Simulation summary

ErBi2O4Cl [P4/mmm], F substitutional on O (FO); r2SCAN with HSE06 band edges (remark: 4f levels left out); (0/1+) CTL above the VBM: 2.44 eV; (0/1+) CTL below the CBM: 0.01 eV
CuMnCrO4(011) [Imma], Cu-terminated, with 3 O beneath; r²SCAN; workfunction: 5.86 eV
LiBa2ReN4 [P21/m], K substitutional on Ba (KBa), Wyckoff position 2e at (0.69, 0.25, 0.42); HSE (remark: further charges may be stable); (1-/0) CTL above the VBM: 0.48 eV; (1-/0) CTL below the CBM: 2.34 eV
Mg2ZnTe3 [Cc], Li substitutional on Mg (LiMg), on the 4a site, fractional coordinates 0, 0.08, 0; r2SCAN+rVV10 with HSE06 band edges (remark: further charges may be stable); number of unpaired spins in charge state 0: 1; number of unpaired spins in charge state -1: 0.00